Calculated properties

## orthorhombic Ga₂GeNa₂S₆ in Fdd2, mobile electrons
r2SCAN + SOC results
maximum PF/τ at 300 K: 7.3 ×10¹⁰ W/(m K² s)
maximum PF/τ at 600 K: 9.0 ×10¹⁰ W/(m K² s)
maximum PF/τ at 900 K: 8.9 ×10¹⁰ W/(m K² s)

## CaSO₄·2H₂O gypsum, hole-type charge carriers
HSE06 + SOC results
remark: The holes are so heavy that they may hop rather than move in bands, which the calculation assumes
maximum PF/τ at 300 K: 9.4 ×10¹⁰ W/(m K² s)
maximum PF/τ at 600 K: 10 ×10¹⁰ W/(m K² s)
maximum PF/τ at 900 K: 10 ×10¹⁰ W/(m K² s)

## hexagonal Te₂W in P6̄m2, mobile electrons
HSE06 + SOC results
maximum PF/τ at 300 K: 24 ×10¹⁰ W/(m K² s)
maximum PF/τ at 600 K: 58 ×10¹⁰ W/(m K² s)
maximum PF/τ at 900 K: 83 ×10¹⁰ W/(m K² s)

## orthorhombic BO₄SrY in Pnma, mobile electrons
r2SCAN + SOC results
peak relaxation-time-normalized power factor at 300 K with S at least 100 μV K⁻¹ in absolute value: 3.2 ×10¹⁰ W/(m K² s)

## orthorhombic BClN₂Sr₂ in Pnma, hole-type charge carriers
HSE06 + SOC results
maximum PF/τ at 600 K: 19 ×10¹⁰ W/(m K² s)
maximum PF/τ at 900 K: 20 ×10¹⁰ W/(m K² s)

## monoclinic AsBe₂P₃Sn₂ in C2, mobile electrons
HSE06 + SOC results
peak relaxation-time-normalized power factor at 300 K with S at least 100 μV K⁻¹ in absolute value: 7.9 ×10¹⁰ W/(m K² s)
peak relaxation-time-normalized power factor at 600 K with S at least 100 μV K⁻¹ in absolute value: 26 ×10¹⁰ W/(m K² s)

## trigonal MgTe₅Zn₄ in P3m1, mobile electrons
r2SCAN + SOC results
peak relaxation-time-normalized power factor at 300 K with S at least 100 μV K⁻¹ in absolute value: 1.9 ×10¹⁰ W/(m K² s)
peak relaxation-time-normalized power factor at 600 K with S at least 100 μV K⁻¹ in absolute value: 11 ×10¹⁰ W/(m K² s)

## orthorhombic F₁₁LaZr₂ in Ibam, mobile electrons
HSE06 + SOC results
maximum PF/τ at 300 K: 11 ×10¹⁰ W/(m K² s)
maximum PF/τ at 600 K: 18 ×10¹⁰ W/(m K² s)
maximum PF/τ at 900 K: 20 ×10¹⁰ W/(m K² s)

## trigonal Ag₂O₄ScY in P3̄m1, mobile electrons
r2SCAN + SOC results
peak relaxation-time-normalized power factor at 900 K with S at least 100 μV K⁻¹ in absolute value: 20 ×10¹⁰ W/(m K² s)

## orthorhombic Ba₂InO₅Y in Cmc2₁, hole-type charge carriers
HSE06 + SOC results
remark: The holes are so heavy that they may hop rather than move in bands, which the calculation assumes
maximum PF/τ at 300 K: 5.3 ×10¹⁰ W/(m K² s)

## monoclinic InSe₃Te in P2₁/m, mobile electrons
r2SCAN + SOC results
remark: The undoped crystal's own electrons and holes change the coefficient by 10 μV/K or more up to 10²⁰ per cm³ at 300 K, up to 10²⁰ at 600 K and up to 10²¹ at 900 K, and the second set's often at heavier doping and lower temperature too. Those values, of which some even have their sign reversed, hang on the overlap, and on giving electrons and holes the same relaxation time. r2SCAN can close a real gap. HSE06 gives these bands no gap
maximum PF/τ at 300 K: 0.25 ×10¹⁰ W/(m K² s)

## trigonal Bi₂Sn₂Te₅ in P3̄m1, hole-type charge carriers
r2SCAN + SOC results
remark: The undoped crystal's own electrons and holes change the coefficient by 10 μV/K or more up to 10¹⁹ per cm³ at 300 K, up to 10²⁰ at 600 K and up to 10²⁰ at 900 K, and the second set's often at heavier doping and lower temperature too. Those values hang on the overlap, and on giving electrons and holes the same relaxation time. r2SCAN can close a real gap. HSE06 gives these bands no gap
maximum PF/τ at 900 K: 63 ×10¹⁰ W/(m K² s)

## Ga4AlSb5 in R3m, holes
HSE06 + SOC results
maximum PF/τ at 900 K: 26 ×10¹⁰ W/(m K² s)

## beta-Li₂O₃Ti in C2/c, mobile electrons
HSE06 + SOC results
maximum PF/τ at 600 K: 27 ×10¹⁰ W/(m K² s)

## tetragonal AgCuHgS₄Si in I4̄, hole-type charge carriers
HSE06 + SOC results
maximum PF/τ at 300 K: 32 ×10¹⁰ W/(m K² s)
maximum PF/τ at 600 K: 67 ×10¹⁰ W/(m K² s)
maximum PF/τ at 900 K: 81 ×10¹⁰ W/(m K² s)

## MgH4C4O6 in C2/c, electrons
r2SCAN + SOC results
maximum PF/τ at 300 K: 14 ×10¹⁰ W/(m K² s)
maximum PF/τ at 600 K: 17 ×10¹⁰ W/(m K² s)
maximum PF/τ at 900 K: 17 ×10¹⁰ W/(m K² s)

## sulphotsumoite (Bi₃STe₂), mobile electrons
r2SCAN + SOC results
remark: The undoped crystal's own electrons and holes change the coefficient by 10 μV/K or more up to 10²⁰ per cm³ at 300 K, up to 10²⁰ at 600 K and up to 10²¹ at 900 K, and the second set's often at heavier doping and lower temperature too. Those values, of which some even have their sign reversed, hang on the gap, and on giving electrons and holes the same relaxation time. r2SCAN usually makes a gap too narrow. HSE06 gives these bands a gap of 0.04 eV
maximum PF/τ at 300 K: 8.5 ×10¹⁰ W/(m K² s)
maximum PF/τ at 600 K: 11 ×10¹⁰ W/(m K² s)
maximum PF/τ at 900 K: 15 ×10¹⁰ W/(m K² s)

## BiSb3Te6 in R-3m, holes
r2SCAN + SOC results
remark: The undoped crystal's own electrons and holes change the coefficient by 10 μV/K or more up to 10¹⁸ per cm³ at 300 K, up to 10¹⁹ at 600 K and up to 10²⁰ at 900 K, and the second set's often at heavier doping and lower temperature too. Those values hang on the gap, and on giving electrons and holes the same relaxation time. r2SCAN usually makes a gap too narrow. HSE06 gives these bands a gap of 0.14 eV
maximum PF/τ at 900 K: 57 ×10¹⁰ W/(m K² s)

## rhombohedral Bi₂Ge₂Te₅ in R3m, mobile electrons
HSE06 + SOC results
maximum PF/τ at 300 K: 10 ×10¹⁰ W/(m K² s)
maximum PF/τ at 600 K: 25 ×10¹⁰ W/(m K² s)
maximum PF/τ at 900 K: 32 ×10¹⁰ W/(m K² s)

## half-Heusler CoSnTa in F4̄3m, hole-type charge carriers
HSE06 + SOC results
maximum PF/τ at 300 K: 49 ×10¹⁰ W/(m K² s)
maximum PF/τ at 600 K: 120 ×10¹⁰ W/(m K² s)
maximum PF/τ at 900 K: 150 ×10¹⁰ W/(m K² s)

## triclinic Bi₂O₁₁Sr₆ in P1, mobile electrons
r2SCAN + SOC results
maximum PF/τ at 300 K: 2.6 ×10¹⁰ W/(m K² s)
maximum PF/τ at 600 K: 5.8 ×10¹⁰ W/(m K² s)
maximum PF/τ at 900 K: 8.4 ×10¹⁰ W/(m K² s)

## hexagonal GeSb2Te4 in R-3m, electrons
HSE06 + SOC results
maximum PF/τ at 600 K: 88 ×10¹⁰ W/(m K² s)
maximum PF/τ at 900 K: 140 ×10¹⁰ W/(m K² s)

## cubic O₈Sr₆Ti in Fm3̄m, hole-type charge carriers
HSE06 + SOC results
maximum PF/τ at 300 K: 40 ×10¹⁰ W/(m K² s)
maximum PF/τ at 600 K: 53 ×10¹⁰ W/(m K² s)
maximum PF/τ at 900 K: 53 ×10¹⁰ W/(m K² s)

## tetragonal AuCu₂S₄Sb in I4̄2m, mobile electrons
HSE06 + SOC results
maximum PF/τ at 300 K: 4.1 ×10¹⁰ W/(m K² s)
maximum PF/τ at 600 K: 13 ×10¹⁰ W/(m K² s)
maximum PF/τ at 900 K: 22 ×10¹⁰ W/(m K² s)